Calculated properties

## 4H-SiC in P6_3mc, substitutional Mo impurity at the Si site, most favourable atomic arrangement for each defect charge
r2SCAN results
remark: not checked against measurements
P_min (q = 0), lowest principal value of the elastic dipole tensor Pij (P > 0 for expansion): 7.8 eV
P2 (q = 0), elastic dipole tensor eigenvalue with P1 ≤ P2 ≤ P3 (positive for expansion): 12.2 eV
P1 in the 0 charge state (elastic dipole principal values ordered P1 ≥ P2 ≥ P3, positive for dilatation of the crystal): 12.2 eV

## second transition state in the aqueous cleavage of the Si-N bond of SiF3-NH2 (a cluster model of silicon nitride) by HF with H3O⁺, 3 further explicit waters, etchant at 1 mol/L, its parts already together, associative path; at this point: Si-O forms
ωB97M-V/SMD//B3LYP-D4 results
Si-N Wiberg bond order (bond to the leaving group): 0.48
charge of the central Si in Knizia's intrinsic atomic orbital scheme: 2.06 e
partial charge on the leaving nitrogen from intrinsic atomic orbital analysis: -0.78 e
forming-bond Si–O Wiberg index: 0.05

## monoclinic HfO2 in P2_1/c, substitutional Re impurity at the Hf site, total spin moment of 0 μB in the +3 charge state and 1 μB in the +2 charge state
HISS results
remark: the host also self-traps holes; such barriers missed their lab check, and real ones can be far lower
classical activation energy for hole capture at charge +2, from the CC diagram: 0.07 eV
hole capture barrier from Marcus theory (initial charge state +2): 0.05 eV

## Rh(CH3C(O)CHC(CH2)O)(C2H4)2 adsorbed on Rh(211)
r2SCAN+rVV10//rev-vdW-DF2 results
remark: the same calculation in rev-vdW-DF2 missed its lab check; the slab's lower magnetic state isn't used
formation energy taking Rh(s), CH4(g), H2O(g) and H2(g) as the reference states: 6.92 eV

## bond scission in Ta(CH3O)(NH3)* to give Ta(NH3)* and CH3O* on the N-terminated ε-TaN(10-11) slab
optB88-vdW//rev-vdW-DF2 results
remark: this method puts whole depositions too far uphill
reaction energy with each species adsorbed separately: 0.07 eV

## the transition state of the gas-phase reaction Mo(cyclo[CH2CHCHCHCHCHCH])(CO)2 + SiF(OH)(OSiH3)2 → MoH(cyclo[CH2CHCHCHCHCHCH])(OSiF(OSiH3)2)(CO)2, singlet path; second reactant: a molecular model of a silanol beside a fluoride; surface modeled: silica
ωB97X-D3(BJ) results
absolute frequency of the imaginary mode: 1157 cm⁻¹
length of the extra carbon-hydrogen bond connecting the two reaction partners: 1.78 Å
Mayer bond index of the additional C–H bond joining the two reactants: 0.13
Hirshfeld group charge Q of the atoms originating from the first reactant: 0.29 e

## diamond (C), O on a lattice site, net charge: -1, unpaired electrons: 1
PBEsol (partly with r2SCAN force constants) + T-matrix results
remark: not checked against measurements; leaves out scattering by the defect's spin or reorientation; rough, as its spin state depends on the k-points
resonant frequency of phonon–defect scattering: 8.6 THz

## GaSb in F-43m, O on Sb's site at the intrinsic stacking fault on (111), charge +1
r2SCAN results
remark: not checked against measurements
dopant segregation energy at the site closest to the fault plane, taken from the side of the polar fault with the lower dopant energy, negative values meaning segregation is favored: -0.033 eV